rhombohedral In2AlGaO6 (space group No. 146) by DFT (PBE) (remark: doubtful: it includes the strain energy of another functional's geometry) -> formation energy referenced to the R32 phases of InGaO3 and InAlO3 -1.098 meV atom⁻¹